DD-PBE0 on HSE06 geometries run on wurtzite GaN (P6₃mc, #186), iron–boron complex (FeGa–BGa), charge +1, spin 3, about C1 symmetry, nucleus: Ga with 4 N at 1.95 to 1.96 Å, 3.23 Å from the atom with the most spin (remark: a state with opposed spins is lower; not HSE06's ground state; the isotropic part lacks core polarization) finished: Fermi contact term for ⁶⁹Ga = 6.13 MHz, b(⁶⁹Ga) (axial hf term, A∥ = a + 2b) = 0.90 MHz